We ran PET-OMat-S (machine-learned potential) on La2NiLiSn4 (Amm2, #38) and found that its cell volume per atom is 24.6 Å³/atom. We ran r2SCAN+SOC on Sr4Hg3Ga (Pmm2) and found that its near-Fermi-level density of states (DOS, window half-width ≈ 0.2 eV) is 0.796 states/eV per atom.